Simulation summary

With HSE06 ΔSCF on r²SCAN geometries, we obtain for an O atom (neighbours Ga at 1.83 Å (which has 5 O), In at 2.10 Å (6 O), In at 2.15 Å (5 O)) in a-InGaZnO4 obtained at a quenching rate of 3 K ps⁻¹ (quenched, defect-free, sample ID 7) (remark: not checked against measurements; a learned potential made the glass) a core-level O 1s binding-energy shift (relative to its element's mean in the defect-free film) of -0.67 eV.